## amorphous indium-gallium oxide (3:1 In:Ga), O atom (bonded to 2 In and 1 Ga at 1.84 to 2.21 Å), quenched, defect-free, sample ID 5
LAK on r²SCAN geometries results
remark: such values missed their lab check; a learned potential made the glass
C_Q (e²qQ/h) of ¹⁷O: 3.88 MHz

## GaN, complex of S on the N site and H in an interstitial position, spin magnetic moments of 0 and 1 μB in charge states +2 and +1, respectively
DD-r²SCAN results
remark: one charge is never the lowest (negative U); the pair isn't bound at some charges
ε(+2/+1) − Ev: 3.13 eV
Ec − ε(+2/+1): 0.56 eV

## amorphous In-Ga-Zn oxide (In:Ga:Zn = 3:2:1), O atom (bonded to 2 In and 2 Ga; 3.35 Å from the defect) at an O vacancy (charge +2; the missing O was bonded to 1 In, 1 Ga and 2 Zn; nearest metals In at 2.2 Å, Zn at 2.3 Å, Ga at 2.5 Å, Zn at 2.6 Å and In at 3.6 Å)
r²SCAN results
remark: not checked against measurements; a learned potential made the glass; includes a lasting rearrangement of the glass; without the cell's charged background, about 0.2 eV higher per unit of positive charge; with the core hole its sign may differ
ΔEB(O 1s, initial state) with respect to the pristine-film O average: 1.03 eV
O 1s binding energy shift in the initial-state approximation, relative to the same atom without the defect: -0.32 eV

## initially bare MgO(100), then modified (O replaced by 2 F: 5.7 per nm²), recoil ejection of F from the surface, kick along the outward normal to the F atom, which has 3 F-Mg bonds to the surface and is outermost, 1.41 nm² cell at 0 K
r²SCAN molecular dynamics results
remark: not checked against measurements; the fragment may still share charge with the slab where its flight was stopped
est. post-escape outward K.E. of F (recoil energy 10.26 eV): 0.43 eV

## InGaZnO4 [P2/m], Al on Ga's site next to interstitial F, with its cations ordered, net spin 3 μB at charge +2 and 2 μB at charge +1
HISS results
remark: the same atoms are lower as another defect
generalized coordinate change ΔQ, charge states +2/+1: 3.93 amu^½ Å
largest atomic displacement between the +2 and +1 charge states: 0.31 Å

## hydroxyl-covered (0001) face of alpha-Al2O3 with 15.3 bridged OH groups/nm², gain peak (mostly the bend of OH bonded to three Al) in the infrared difference spectrum (after less before, reacting groups only, field normal to the surface, 20 cm-1 line width) of the step O-SiMe3* + Al2Me6 → O-Al2Me5* + SiMe4 (earlier: SiMe3(NMe2) binds at O-H and loses NMe2 as HNMe2), cell area 1.4 nm²
r²SCAN+rVV10 results
remark: such values missed their lab check in r2SCAN+rVV10; the product may have lower forms
harmonic normal-mode frequency: 1278 1/cm

## BN [F-43m], Cu on B's site, net spin 3 μB at charge +1 and 2 μB at charge 0
HSE results
remark: such energies were too low in their lab check
vertical emission energy for radiative capture of an electron by the defect in charge state +1: 4.71 eV
E_opt (vertical), electron photoionization to the conduction band from charge 0: 5.47 eV
vertical emission energy for radiative hole capture at charge state 0: 0.32 eV
E_opt (vertical), hole photoionization to the valence band from charge +1: 1.08 eV

## amorphous-phase Ga2O3, O atom (neighbours Ga at 1.77 Å (which has 4 O), Ga at 1.90 Å (5 O), Ga at 1.97 Å (6 O); 2.58 Å from the defect) at interstitial H (charge -1; as H on metal; nearest metals Ga at 1.6 Å, Ga at 2.0 Å, Ga at 3.1 Å, Ga at 3.6 Å and Ga at 3.6 Å)
HSE06 on r²SCAN geometries results
remark: such values missed their lab check; a learned potential made the glass; usually not the lowest form at this charge
C_Q (e²qQ/h) of ¹⁷O: 5.24 MHz
asymmetry ηQ of the quadrupole coupling tensor: 0.68